DFT results

Q: What does r²SCAN+rVV10 give for a (100)-oriented surface of FeSb8(BF4)7F36 (Pm)?
A: The γ_surf is 0.11 J/m².

Q: What does hybrid DFT (HSE06) give for ZnGa4SnSi3O15 (P2_1/m) (carriers: electrons)?
A: The smallest HSE06 direct gap between the first and second conduction bands near the band edge (up to 5 eV) is 1.43 eV.

Q: What does DFT (r2SCAN) give for Na3ScIn2S6 (C2/m)?
A: The total magnetic moment per atom is 0.00 μ_B/atom.

Q: What does DFT (r2SCAN) give for Ag24BeSi7O32 (R3)?
A: The B0 is 111 GPa.

Task: estimate the DFT (r2SCAN) result for cesium hexafluorotantalate (CsTaF6) (R-3m).
Answer: equilibrium crystal shape (ECS) elongation 1.14 and Wulff shape flatness 1

Task: estimate the r²SCAN+rVV10 result for Sc4Zr9S24 (Cm).
Answer: atomic volume 22.4 Å3/atom

Q: What does DFT (r2SCAN) give for CsTi18Ga6C9O6 (P-31m)?
A: The total magnetic moment per atom is 0.00 μ_B/atom.

Q: What does DFT-PBEsol give for Ti2TaNbC4 (I-4m2)?
A: The total magnetic moment per atom is 0.00 μ_B/atom.

Task: estimate the DFT (r2SCAN) result for a neutral N vacancy in RbHf2N3 (P-3m1) (N-rich).
Answer: formation energy E_f 4.06 eV

Q: What does DFT (r2SCAN) give for the (11-1) surface of TaW3B4 (Pm)?
A: The γ_surf is 2.82 J/m².

Task: estimate the r²SCANh result for Cu16Zn8RuSi7Te16S16 (P2).
Answer: E_f -0.44 eV atom⁻¹

In the lab, PbCrO4 (P21/c) shows a density of 5.96 g/cm³ (powder, pigment) and a cohesive energy of 2519.2 kJ/mol (298.15 K, atomisation enthalpy at 298 K).
Task: estimate the DFT (r2SCAN) result for lead chromate (PbCrO4) (I4_1/amd).
Answer: density 5.72 g/cm^3, signed distance to the hull of all other phases (positive above) 9 meV atom⁻¹ and cohesive energy 4.70 eV atom⁻¹

Q: What does DFT (r2SCAN) give for a (103)-oriented surface of La4O4TeSe (P4/mmm)?
A: The γ_surf is 0.69 J/m².

Q: What does r²SCAN+U give for LiFePO4 (Pnma)?
A: The theoretical band-gap energy is 3.43 eV.

Q: What does DFT (r2SCAN) give for AgCu4I5 (I-4)?
A: The E_f is -0.21 eV atom⁻¹.

Q: What does DFT (r2SCAN) give for ScTiO (P4/nmm)?
A: The equilibrium crystal shape (ECS) elongation is 1, the Wulff shape flatness is 1.17, the Wulff area fraction of the main facet family is 46 %, the ⟨γ⟩_Wulff is 1.38 J/m² and the E_form (5 nm NP) is -1.956 eV atom⁻¹.

Q: What does DFT (r2SCAN) give for a (010)-oriented surface of Mg9MnO10 (Cmmm)?
A: The γ_surf is 1.03 J/m².

Task: estimate the DFT (r2SCAN) result for a (0001)-oriented surface of Sc2Mg3Sn3 (P6_3/mcm).
Answer: workfunction 3.32 eV

Task: estimate the r²SCAN+rVV10 result for Ca3Mg5F16 (P2/c).
Answer: rigidity modulus 48 GPa and elastic modulus (E) 124 GPa

Task: estimate the r²SCAN+rVV10 result for In2GaAlP4 (Pc).
Answer: density 4.12 g/cm^3, signed distance to the hull of all other phases (positive above) 10 meV atom⁻¹ and cohesive energy 3.76 eV atom⁻¹

Q: What does r²SCAN+rVV10 give for Na2Ca2Th3N6 (R-3m)?
A: The density is 7.09 g/cm^3, the signed distance to the hull of all other phases (positive above) is 38 meV atom⁻¹ and the cohesive energy is 5.55 eV atom⁻¹.

Q: What does DFT (r2SCAN) give for SrPd2Sn (P6_3/mmc)?
A: The density is 7.28 g/cm^3, the cohesive energy is 4.05 eV atom⁻¹ and the total density of states (TDOS) at EF is 0.507 per eV per atom.

Task: estimate the hybrid DFT (HSE06) result for Sn3O4 (P42/mbc).
Answer: theoretical minimum vertical gap between the valence and conduction bands 2.47 eV, density 5.94 g/cm^3 and signed distance to the hull of all other phases (positive above) 39 meV atom⁻¹

Task: estimate the r²SCAN+U result for a neutral O vacancy (V_O) in LiCrSiO4 (P4_122) (in the oxygen-rich limit).
Answer: formation energy E_f 6.08 eV

Q: What does learned potential, on a structure that it relaxed and DFT didn't give for a (001)-oriented surface of MnRhPdGa (P2_1/m) (slab: large)?
A: The E_ads(O) from an ML potential on its own relaxed geometry without DFT relaxation is 0.41 eV, the ML-potential ΔE_ads(CO) on the ML-relaxed, not DFT-relaxed, structure is -0.88 eV and the MLIP-predicted ΔE_O* − ΔE_CO* on a structure relaxed with the MLIP only is 1.30 eV.

Task: estimate the DFT (r2SCAN) result for Re3MnIr4 (Pmm2).
Answer: average energy of a set of vacancies 2.73 eV

Task: estimate the DFT (r2SCAN) result for a (80-1)-oriented surface of Ga9Ge2SiBiAs5 (Cm) (remark: perhaps lowered by a distortion).
Answer: γ_surf 0.57 J/m²

Task: estimate the revTPSS result for IrPt (Pmmn).
Answer: density 22.17 g/cm^3 and total density of states (TDOS) at EF 1.22 per eV per atom

Task: estimate the G0W0 with spin-orbit coupling result for Mg3Be4Te7 (C2).
Answer: theoretical band-gap energy 3.26 eV

Q: What does DFT (r2SCAN) give for the (201) surface of B20 FeGe (P213)?
A: The workfunction is 4.68 eV.

Task: estimate the a hydrogen-like model (on r²SCAN's band mass) result for the H interstitial (H_i) in perovskite strontium stannate (Pnma) (remark: a hydrogen-like estimate).
Answer: donor depth below Ec 0.02 eV and min(ET − EV, EC − ET) for the deepest defect level 0.02 eV

Q: What does DFT (r2SCAN) give for Cr3Si5B (Pmmm)?
A: The B0 is 217 GPa.